Simulation summary

Within r2SCAN+rVV10//rev-vdW-DF2, splitting of CH2NH* into co-products CH2* and NH* on the (111) face of rhodium (remark: not checked against measurements; the slab's lower magnetic state isn't used) is found to have a reaction energy E_rxn, non-interacting separate adsorbates of -0.39 eV. the reaction Ru(acac)2(CO)2* → Ru(acac)2(CO)* + CO* on Al-terminated RuAl(100) (acac: acetylacetonate) was studied in r2SCAN+rVV10//rev-vdW-DF2 (remark: this method puts whole depositions too far uphill), where its reaction energy E_rxn, non-interacting separate adsorbates equals -1.10 eV.